Computed values

formula & system & method & remark & result \\
\hline
clean Si(001)-2×1, with its top layer of As & reaction Ge (adatom) + As (top layer) → Ge (top layer) + As (adatom) (incorporation of an adatom), 2.36 nm² cell & r2SCAN+rVV10 & includes a rearrangement of the surface & mean length of the Ge atom's bonds to the host (in the top layer) 2.45 Å \\
amorphous InGaZnO4 (cooled at 3 K/ps) & O atom (bonded to 2 Ga and 1 Zn; 3.96 Å from the defect) at interstitial H (charge -1; as H on metal; nearest metals In at 1.8 Å, Ga at 2.1 Å, Ga at 2.6 Å, Ga at 2.8 Å and Ga at 2.8 Å) & r²SCAN & not checked against measurements; a learned potential made the glass; usually not the lowest form at this charge; includes a lasting rearrangement of the glass; without the cell's charged background, about 0.2 eV higher per unit of positive charge; with the core hole its sign may differ & initial-state O 1s binding-energy shift (relative to its element's mean in the defect-free film) 0.04 eV; initial-state O 1s binding-energy shift (relative to the same atom without the defect) -0.13 eV \\
isolated neutral Cr–In diatomic system & lowest-energy state found, μ > 0 for In(δ+) polarity & scalar-relativistic r2SCAN & - & dipole moment (0.25 Å apart) -0.64 D; dipole moment (0.3 Å apart) 1.60 D; dipole moment (0.35 Å apart) 1.74 D; dipole moment (0.4 Å apart) 1.52 D; dipole moment (0.45 Å apart) 0.99 D; dipole moment (0.5 Å apart) 0.59 D \\
bare α-Al2O3(0001) & Ta atom (bonded to 5 Cl, and to 3 O of the surface) of intact adsorbed TaCl5, coverage 0.73 per nm² & r2SCAN ΔSCF on r2SCAN+rVV10 geometries & its lab check passed, but had no case like this; its calibration, in a metal, may not carry over; less sure, as electrons probably drifted into a level that the hole pulls down; less sure for a transition metal in a compound & core-level Ta 4f7/2 binding energy (from the vacuum level of the adsorbate-free surface, calibrated to one measured line) 32.42 eV \\